DFT results

At the r²SCAN level, the H<sub>i</sub>–Fe<sub>i</sub> complex in diamond cubic Si (charge +1, Cs symmetry, atom: the defect's H, with 2 Si as neighbours) shows a bond angle Si-H-Si of 101 degrees.

According to scalar-relativistic r²SCAN, the Ni + Sr system (two neutral atoms in free space) (classical trajectories on the repulsive branch of the lowest potential curve found, at the stated c.m. energy) (remark: not checked against measurements) has a momentum-transfer cross section (at 100 eV) of 3.67 Å², a momentum-transfer cross section (at 300 eV) of 2.36 Å², a momentum-transfer cross section (at 1000 eV) of 1.35 Å² and a momentum-transfer cross section (at 3000 eV) of 0.703 Å².

According to binary-encounter-Bethe (BEB) theory on Hartree-Fock orbitals with an ωB97M-V threshold, gaseous IrF2 (name: iridium difluoride) (remark: not checked against measurements; Hartree-Fock's electronic state may differ from DFT's) has a peak total electron-impact ionization cross section of 6.85 Å² and an electron energy at the peak of the ionization cross section of 100 eV.

According to HSE06, Re<sub>Ga</sub> in InGaZnO<sub>4</sub> (P2/m) (ordered cation arrangement, net magnetization 1 μB (q = +3), 2 μB (q = +2)) (remark: such values missed their lab check) has a relaxation energy (charge +3, from the geometry of charge +2) of 0.97 eV, a Huang Rhys factor (charge +3, from the geometry of charge +2) of 23, an effective phonon energy (charge +3, along the +3/+2 configuration coordinate) of 37 meV, a relaxation energy (charge +2, from the geometry of charge +3) of 1.02 eV, a Huang Rhys factor (charge +2, from the geometry of charge +3) of 24 and an effective phonon energy (charge +2, along the +3/+2 configuration coordinate) of 37 meV.

According to transition-state theory on optB88-vdW//r²SCAN+rVV10, the reaction HfCp(NMe2)3 → C11H22HfN3* + H* (by C-H scission; HfCp(NMe2)3 = (cyclopentadienyl)tris(dimethylamido)hafnium) at a full inhibitor layer of aniline (bound by aniline → C6H6N* + ½ H2; 5.4 per nm²) on bare Cu(111) (1.48 nm² cell, gas at 10 Pa) (remark: not checked against measurements; a surface atom is drawn up, over an unknown barrier; from a constrained structure, not a true saddle; the final products' energy is unknown; with estimated vibrations) has a log10 of the net rate per site in s⁻¹, ignoring competing reactions (150 °C) of -28.5, a log10 of the net rate per site in s⁻¹, ignoring competing reactions (250 °C) of -23.5 and a log10 of the net rate per site in s⁻¹, ignoring competing reactions (350 °C) of -20.2.

At the ωB97M-V//PBE0-D3(BJ) level, the gas-phase reaction SiH3(NEt2) → SiH2 + HNEt2 (remark: not checked against measurements) shows a reaction enthalpy at 298 K of 262.3 kJ/mol, a Gibbs energy of reaction at 298 K and 1 bar of 217 kJ/mol, a Gibbs energy of reaction at 500 K and 1 bar of 185 kJ/mol and a Gibbs energy of reaction at 700 K and 1 bar of 153 kJ/mol.

According to rev-vdW-DF2, Mo(CH2CHCHCH2)(CH2CHCHCH) adsorbed on Mo(110) (remark: this method missed its lab check) has a formation energy (against Mo(s), CH4(g) and H2(g)) of 5.22 eV.

According to HSE06 on r²SCAN geometries, As-substituted Si<sub>3</sub>Ge (P-4m2, 12.5% of the Ge sublattice, dopant concentration 1.5×10²¹ cm⁻³) (non-SOC calculation, ordered alloy host at its undoped r2SCAN lattice constants, periodic neutral impurity array) (remark: not checked against measurements; the sampled k-points may miss some valleys) has a Fermi level above the conduction band edge (undoped host with as many electrons in jellium) of 0.549 eV.

According to optB88-vdW//rev-vdW-DF2, the reaction CH<sub>2</sub>NC* + O* → CHNC* + OH* on the Ru(0001) surface (remark: the same calculation in rev-vdW-DF2 missed its lab check) has an activation barrier from the separately adsorbed reactants of 1.74 eV.

At the RPBE on r²SCAN geometries level, Ir substituted at the Ru position in non-crystalline Ru<sub>50</sub>Zr<sub>50</sub> (averaged over sites) (remark: not checked against measurements; a learned potential made the glass; sites were chosen for an easy hop of the host's atom) shows a binding energy to a neighbouring Ru vacancy (positive if they attract) of 0.03 eV and a barrier to hop into a neighbouring Ru vacancy of 1.05 eV.

At the PBEsol level, Pbcn-phase HfO<sub>2</sub> with Ce substituting 6.25% of the cations (epitaxial constraint: polar phase (001), biaxial strain -3%, orientation of lowest energy for this phase, 1 SQS, Hf<sub>30</sub>Ce<sub>2</sub>O<sub>64</sub>) (remark: not checked against measurements) shows a shortest edge of the pseudocubic cell of 4.894 Å, a middle edge of the pseudocubic cell of 5.090 Å and a longest edge of the pseudocubic cell of 5.796 Å.

At the ωB97M-V/SMD//B3LYP-D4 level, the aqueous cleavage of the Si-O bond of SiF2-O in the ring SiF2O(SiH2O)3 (a cluster model of SiO2) by HF2⁻ (3 further explicit waters, etchant at 1 mol/L, associative path) (remark: this method missed its lab check) shows a Gibbs energy of the reactant complex relative to the separated reactants (25 °C) of 13.5 kJ/mol, a Gibbs energy of the first transition state relative to the separated reactants (Si-F forms, 25 °C) of 21.6 kJ/mol, a Gibbs energy of the first intermediate relative to the separated reactants (adduct, 25 °C) of -9.6 kJ/mol, a Gibbs energy of the second transition state relative to the separated reactants (Si-F forms and 2 H transfers, 25 °C) of 14.5 kJ/mol, a Gibbs energy of the second intermediate relative to the separated reactants (adduct, 25 °C) of -7.8 kJ/mol and a Gibbs energy of the third intermediate relative to the separated reactants (adduct, 25 °C) of -14.6 kJ/mol.

At the PBEsol on rescaled r²SCAN geometries level, interstitial Br in Rh (Fm-3m) (under 1 bar of Br2, if no compound forms) (remark: not checked against measurements; the small cell strains the interstitial, raising its energy) shows a log10 of the solubility in Br atoms per host atom (100 °C) of -102.2, a log10 of the solubility in Br atoms per host atom (400 °C) of -59.0 and a log10 of the solubility in Br atoms per host atom (800 °C) of -38.9.

According to r²SCAN, Th segregated at the Σ3 (112)[1-10] symmetric tilt grain boundary in fcc Ir (one segregated atom for every 0.72 nm² of boundary) (remark: only its sign was checked against measurements) has a Rice-Wang change in the work of separation per solute atom (negative if embrittling) (solute at its most stable site on either fracture surface) of -3.08 eV and a change in the work of separation per area (solute at its most stable site on either fracture surface) of -0.68 J/m².

At the ωB97X-D3(BJ) level, gaseous Co(CO)3⁺ (triplet, cation of: tricarbonylcobalt) shows a shortest Co-C distance (center to ligand) of 1.980 Å, a longest Co-C distance (center to ligand) of 1.985 Å, a smallest C-Co-C angle of 102 degrees and a largest C-Co-C angle of 155 degrees.

At the rev-vdW-DF2 level, atomic O on the Si-terminated tetragonal WSi2(112) surface (the most weakly bound atom of an adsorbed layer of 4.8 O atoms/nm² (4 per cell), with the others left on the surface, most stable site) shows a height of O above the clean surface's top atoms of 0.75 Å, a distance from O to the nearest Si of 1.71 Å, a distance from O to the nearest other O of the layer of 4.54 Å and a Bader charge of O of -1.59 e.

According to PBEsol on r²SCAN+rVV10 geometries, Mg_Zn at the 180° domain wall parallel to (10-10) in hexagonal wurtzite ZnO (IDB*-type inversion domain wall (zigzag), defect in the 0 charge state, areal defect density 1/101 Å⁻², flat-wall migration) (remark: not checked against measurements) has a barrier for the wall to step through the defect (easier direction) of 1.476 eV, a barrier for the wall to step through the defect (harder direction) of 1.482 eV, a highest overall climb for the wall to pass the defect (easier direction) of 1.476 eV, a highest overall climb for the wall to pass the defect (harder direction) of 1.482 eV and a barrier for the same area of wall without the defect of 1.460 eV.

According to LDA, Al<sub>0.67</sub>Sc<sub>0.33</sub>N (wurtzite), Gd content 8.33% of cation sites (cell relaxed to zero stress, single Al<sub>28</sub>Sc<sub>16</sub>Gd<sub>4</sub>N<sub>48</sub> SQS, lowest-energy polarization inversion path found with no imposed uniformity, 48 f.u.) (remark: not checked against measurements) has a switching barrier of 57.1 meV per formula unit.

According to PBEsol on r²SCAN+rVV10 geometries, a substrate-free ZrO<sub>2</sub> film with a thickness of 7 cation layers, cut parallel to the (101) plane of the polar Pca21 crystal (polar c axis, bare surfaces) (remark: not checked against measurements) has an energy of the crystal that it was cut from relative to the bulk monoclinic (P21/c) phase of 52.3 meV per cation.

At the LAK ΔSCF on r²SCAN geometries level, an In atom (neighbours O at 2.02, 2.11, 2.16, 2.20 and 2.47 Å; nearest metal In at 3.12 Å; 2.2 Å from the defect) at an O vacancy (charge +2; the missing O was bonded to 4 In; nearest metals In at 2.2 Å, In at 2.5 Å, In at 2.9 Å, In at 3.0 Å and In at 3.6 Å) in a-In<sub>2</sub>O<sub>3</sub> (remark: not checked against measurements; a learned potential made the glass; without the cell's charged background, about 0.2 eV higher per unit of positive charge) shows a core-level In 3d binding-energy shift (relative to its element's mean in the defect-free film) of 0.85 eV.

According to HSE06-D3(BJ)//r²SCAN+rVV10, the reaction H* + H* → H2(g) (recombinative desorption) at the two atoms of one dimer (Si-H and Si-H) on otherwise clean Si(001)-2×1, with one Ga atom just under the site (2.36 nm² cell) (remark: r2SCAN+rVV10 missed its lab check on barriers) has an activation barrier of 2.51 eV and a reverse barrier (from the adsorbed products) of 0.56 eV.

According to HSE06 ΔSCF on r²SCAN+rVV10 geometries, an In atom (bonded to 3 C, and to F of the surface) of intact adsorbed InMe3 on non-crystalline Al<sub>2</sub>O<sub>3</sub> carrying 7.2 fluorine atoms per nm² of surface (areal coverage of 0.90 per square nanometer) (remark: not checked against measurements; one small patch, and a learned potential made the glass; the surface is metastable, as it has a lower form; at best metastable, as a reacted form is lower; a bond of the surface opens) has a core-level In 3d5/2 binding-energy shift (relative to In bonded to 3 C in gaseous InMe3) of 1.64 eV.

According to r²SCAN, a Zn atom (bonded to 4 O; 3.31 Å from the defect) at interstitial H (charge -1; as H on metal; nearest metals In at 1.8 Å, In at 2.5 Å, In at 2.9 Å, Zn at 3.3 Å and Zn at 3.5 Å) in amorphous In-Ga-Zn oxide (In:Ga:Zn = 4:1:1) (remark: such values missed their lab check; a learned potential made the glass; usually not the lowest form at this charge; includes a lasting rearrangement of the glass) has a quadrupole coupling C_Q of ⁶⁷Zn of 32.4 MHz and a field-gradient asymmetry η of 0.06.

According to r²SCAN on r²SCAN+rVV10 geometries, the adsorbed product of the step O-Hf(C5H5)(NMe2)2* + iPrOH → O-Hf(C5H5)(NMe2)(OiPr)* + HNMe2 (earlier: HfCp(NMe2)3 binds at O-H and loses NMe2 as HNMe2) on α-cristobalite SiO2(101) with 4.9 single silanols per nm² (coverage 0.61 per nm²) (remark: the product may have lower forms) has a shift of the vacuum level by the adsorbate (relative to the adsorbate-free surface) of -0.62 eV.